Calculated properties

When a substitutional iridium impurity at the aluminum site in α-Al₂O₃ (charge +2, spin 1, about C1 symmetry, nucleus: Ir with 6 O at 1.87 to 1.98 Å, part of the defect and with the most spin) is calculated with PBEsol on HSE06 geometries (remark: transition-metal guests' couplings missed their lab check; much of the isotropic part may be the PAW potential's error; the PAW potential made test molecules' isotropic parts too large; the orbital term is left out, and may be large; the isotropic part lacks core polarization), the isotropic hyperfine constant a_iso of iridium-193 is -47.5 MHz.